Simulation summary

| formula | symmetry | theory | mean atomic volume [Å³/atom] |
|---|---|---|---|
| BaMg3Ga2 | C2/m | DFT (r2SCAN) | 25.6 |
| La2Bi | I4/mmm | r²SCAN+rVV10 | 33.8 |